First-principles data

LuCr4Al8 in I4/mmm, neutral Cr vacancy, 26-atom cell by MS-PBEl (remark: doubtful: the cells may be in different spin or electronic states, so their differences needn't come from the stated change) => density of states within about 0.4 eV of the Fermi level 0.554 states/eV per atom, spin polarisation near the Fermi level -5.90 %, net spin moment of the cell 2.627 μB, largest spin moment on one atom 2.485 μB
Ni5Mo in F-43m, Mo-site Nb, 1-in-4 replacement by DFT-r2SCAN => density of states within about 0.4 eV of the Fermi level 0.883 states/eV per atom
PtCa2Ge3 in P6/mmm by DFT-PBEsol => density of states within about 0.4 eV of the Fermi level 0.260 states/eV per atom
Y5Si3 in P63/mcm, Ca substituting for Y (15-fold site), 10% Ca by DFT-PBEsol => density of states within about 0.4 eV of the Fermi level 0.667 states/eV per atom
Mg2Au in Pnma, neutral Mg vacancy (site 1 of 2), 24-atom cell by DFT-HSE06 => density of states within about 0.4 eV of the Fermi level 0.295 states/eV per atom
Ga4CuPt3Y2 in P-4m2, neutral Cu-on-Pt antisite (5-fold site), 30-atom supercell by BEEF-vdW => density of states within about 0.4 eV of the Fermi level 0.529 states/eV per atom
ZnTi2N MAX phase by DFT-HSE06 => density of states within about 0.4 eV of the Fermi level 0.349 states/eV per atom
Cr2W in Fd-3m, Cr-site Ti, 1-in-16 replacement by DFT-PBEsol => density of states within about 0.4 eV of the Fermi level 1.252 states/eV per atom
Fe13Ge3 in Pm-3m by AM05 => density of states within about 0.4 eV of the Fermi level 0.916 states/eV per atom, spin polarisation near the Fermi level -26.10 %, largest spin moment on one atom 2.528 μB
In3Pd4Mg2 in P-3m1, neutral Mg-on-Pd antisite (8-fold site), 36-atom supercell by r²SCAN+SOC => density of states within about 0.4 eV of the Fermi level 0.318 states/eV per atom
Hf5Te4 in I4/m, Hf-site Ru (12-fold site), 1-in-15 replacement by DFT-r2SCAN => density of states within about 0.4 eV of the Fermi level 0.580 states/eV per atom
CuIrSrO5 in C2/c by DFT-r2SCAN => density of states within about 0.4 eV of the Fermi level 0.528 states/eV per atom, spin polarisation near the Fermi level 8.96 %, largest spin moment on one atom 0.550 μB
Sr2Rh4ZnSn3 in P-4m2, neutral Zn-on-Sn antisite (4-fold site), 30-atom cell by MGGAC => density of states within about 0.4 eV of the Fermi level 0.425 states/eV per atom
Ca2MgAg4Al3 in P-4m2, Ti substituting for Ca, 12.5% Ti by DFT-PBEsol => density of states within about 0.4 eV of the Fermi level 0.478 states/eV per atom
ZnAu2Pt in P4/mmm by DFT-PBEsol => density of states within about 0.4 eV of the Fermi level 0.189 states/eV per atom
Al5CuTi in R3m, Ti-site Mn, 1-in-4 replacement by DFT-r2SCAN => density of states within about 0.4 eV of the Fermi level 0.495 states/eV per atom, spin polarisation near the Fermi level -9.31 %, net spin moment of the cell 0.403 μB, largest spin moment on one atom 3.317 μB
Al3NiPt2 in P-4m2 by DFT-HSE06 => density of states within about 0.4 eV of the Fermi level 0.368 states/eV per atom
Ni2As in Fm-3m, Ag substituting for Ni, 1 in 16 by DFT-HSE06 => density of states within about 0.4 eV of the Fermi level 0.569 states/eV per atom
SnGe2Si4 in P1 by optB88-vdW => density of states within about 0.4 eV of the Fermi level 0.116 states/eV per atom
Al3FeZr2 in R-3m, neutral Fe monovacancy, 24-atom supercell by DFT-HSE06 => density of states within about 0.4 eV of the Fermi level 0.451 states/eV per atom, spin polarisation near the Fermi level 16.23 %, net spin moment of the cell 6.668 μB, largest spin moment on one atom 3.087 μB
Mo3NbSe8 in P-6m2, Se-site S (site 2 of 4), 1-in-24 replacement by DFT (LDA) => density of states within about 0.4 eV of the Fermi level 0.232 states/eV per atom
Ag4CuIn in P4/mmm, neutral Cu vacancy, 24-atom cell by r²SCAN+D3(BJ) => density of states within about 0.4 eV of the Fermi level 0.293 states/eV per atom
Mg2Ca6N in Fm-3m by r²SCAN+D4 => density of states within about 0.4 eV of the Fermi level 0.751 states/eV per atom
In4PdSr in P2_1/m, Sr-site Ca, 1-in-4 replacement by SG4 (remark: doubtful) => density of states within about 0.4 eV of the Fermi level 0.399 states/eV per atom